DFT results

Zr_S defect in a free-standing 2H-WS₂ monolayer by r2SCAN+rVV10 (remark: not checked against measurements) => formation energy of the neutral defect, with Zr from its hcp phase and S from its α phase 2.77 eV
an adatom of In on free-standing monolayer 1T-ZrS2 by rev-vdW-DF2 (remark: depends on the cell's size; not checked against measurements) => energy of formation when neutral, from solid indium -0.14 eV
vanadium on In's site in free-standing monolayer InSe by rev-vdW-DF2 (remark: a lower bound, as the guest's own compounds aren't counted; not checked against measurements) => formation energy of the neutral defect under In-rich conditions, with μ_V referenced to bcc V 1.14 eV, formation energy of the neutral defect under Se-rich conditions, with μ_V referenced to bcc V 0.26 eV